PBEsol predicts that a single Al vacancy on Al₃Ti(110) (D0_22 phase, Al termination) (ideal cut, lowest-energy termination) (remark: not checked against measurements) has an effective formation energy with chemical potentials set by the stoichiometric bulk crystal at 300 °C of 1.35 eV.
DD-RSH-CAM predicts that a S atom occupying an O lattice site in rhombohedral FOY (remark: a charge may not be stable; the carriers may be the host's own) has a PL FWHM (300 K, hole capture, initial charge -1) of 0.70 eV.